DFT results

Within AM05, LiCuZn2 [Immm] is found to have a N(E) within ~0.4 eV of EF of 0.246 states/eV per atom.